Formula & Space group & Case & Method & Remark & Result & experiment \\
\hline
In$_2$BAlN$_4$ & #82 & (001) in-plane biaxial strain of +1% & PBEsol & doubtful & harmonic average of the effective mass of holes over crystal directions 1.024 m_0 & - \\
lithium hafnate & #12 & - & LDA & - & mean atomic volume 10.1 Å^3/atom & - \\
BaSrZr2O6 & P4/mmm & +2.4% uniaxial strain along [001] & MACE-MPA-0+D3(BJ) (machine-learned potential) & - & mean atomic volume 15.1 Å^3/atom & - \\
WO2 & P42/mnm & on the lattice of HfO2 & HSE06 & - & computed band-gap energy 0.00 eV & - \\
EuRh$_2$Sn$_4$ & #63 & - & PBE+U & - & formation energy -0.55 eV per atom & - \\
Li$_3$InGa$_2$S$_6$ & - & nanosheet & r²SCAN+rVV10 & - & formation energy -0.95 eV per atom & - \\
Ge$_2$Ga$_2$Te$_5$ & #164 & - & r2SCAN & - & electronic DOS in a window of about ±0.2 eV centered on the Fermi energy 0.371 states/eV per atom & - \\
Pt4GeHf & P-6m2 & - & PBEsol & - & electronic DOS in a window of about ±0.2 eV centered on the Fermi energy 0.505 states/eV per atom & - \\
CaGa2P2 & P63/mmc & - & PET-OMAD-S (machine-learned potential) & - & mean atomic volume 20.5 Å^3/atom & - \\
NbW3S7Se & Pm & -2% uniaxial strain along [100] & PBE+D3(BJ) & - & electronic DOS in a window of about ±0.4 eV centered on the Fermi energy 0.236 states/eV per atom; E$_{strain}$ 5.100 meV atom⁻¹; uniaxial stress (tension positive) -4.492 GPa & - \\
Au$_2$SiP$_2$ & #63 & - & PBE & - & mean atomic volume 19.9 Å^3/atom & - \\
AuCu$_6$ & #166 & -0.5% axial strain in the [0001] direction & PBEsol & doubtful & average transverse strain 0.133 % & - \\
HfS3 & P21/m & -3% uniaxial strain along [001] & PBE & - & computed band-gap energy 1.08 eV & unstrained HfS3 (ZrSe3 type, P21/m): optical gap = 1.95 eV (diffuse reflectance spectroscopy) \\
Al$_4$TaC$_4$ & #164 & - & SevenNet-0 (machine-learned potential) & - & elastic tensor component C$_{44}$ 85.45 GPa; Poisson's ratio from the Hill-averaged bulk and shear moduli 0.289; polycrystalline longitudinal elastic wave velocity v$_l$ 7.422 km s⁻¹; polycrystalline transverse sound velocity 4.043 km s⁻¹; θ$_D$ from elastic constants 593.8 K & - \\
Li2SrGa2 & I4/mmm & +2% biaxial strain in the (001) plane & PBE & - & lowest q = 0 optical phonon frequency ν$_{opt}$ (minus sign if imaginary) 77.78 cm-1 & - \\
Ag$_5$PS$_4$I$_2$ & #38 & - & PBEsol & doubtful & mean clamped-ion dielectric constant 7.841; direction-averaged n(0) 2.800 & - \\
SrIr$_2$ & #227 & (001) in-plane biaxial strain of -1% & PBE & - & electronic DOS in a window of about ±0.2 eV centered on the Fermi energy 1.002 states/eV per atom & - \\
SrLaAlO4 & I4mm & - & HSE06@PBE & - & computed smallest direct gap 5.197 eV & - \\
RbNaTiF$_6$ & #216 & - & PET-MAD-S 1.6 (machine-learned potential) & without LO-TO splitting & maximum zone-center phonon frequency (no LO-TO splitting) 596 cm-1 & - \\
alpha-germanium monosulfide & - & - & LAK & doubtful: it includes the strain energy of another functional's geometry & formation energy -0.23 eV per atom & formation enthalpy = -69 kJ/mol, or -0.358 eV/atom (298 K) \\
CoNi$_2$Cu & #10 & - & r2SCAN & - & electronic DOS in a window of about ±0.2 eV centered on the Fermi energy 0.890 states/eV per atom; average Fermi velocity 3.225 10⁵ m/s; spin polarisation of the electronic states near the Fermi level -66.71 %; maximum site-projected spin moment 1.930 Bohr magnetons & - \\
Pt$_5$S$_4$ & #14 & - & optB88-vdW & doubtful: it includes the strain energy of another functional's geometry & formation energy -0.42 eV per atom & - \\
KLaHf$_2$O$_6$ & #25 & - & r2SCAN & - & computed band-gap energy 4.13 eV & - \\
WReSe$_3$Te & #156 & - & rev-vdW-DF2 & - & mean atomic volume 21.9 Å^3/atom & - \\
cubic Laves phase ScAl$_2$ & - & - & PBE & - & bulk modulus K 88 GPa & - \\
CuBiOTe & #129 & +1.5% axial strain in the [001] direction & PBE & - & computed band-gap energy 0.00 eV & unstrained CuBiOTe (P4/nmm): band gap = 0.4 eV (approximate value) \\
Ga$_4$P$_2$AsSb & #82 & - & PBE & - & harmonic average of the effective mass of holes over crystal directions 0.158 m_0 & - \\
Ba$_4$NbV$_6$O$_{16}$ & #217 & - & r2SCAN & - & magnetic moment per atom 0.41 Bohr magnetons per atom & - \\
Nb3W3Zn4 & Amm2 & - & PBE & - & mean atomic volume 15.8 Å^3/atom & - \\
Mg$_2$NiCd$_2$Zn & #22 & -1% axial strain in the [100] direction & vdW-DF2 & - & mean atomic volume 19.2 Å^3/atom & - \\
TaNbS$_5$ & #107 & - & PBE & - & mean atomic volume 34.4 Å^3/atom & - \\
tungsten triselenide & #113 & - & PET-MAD-S 1.6 (machine-learned potential) & - & mean atomic volume 38.8 Å^3/atom & - \\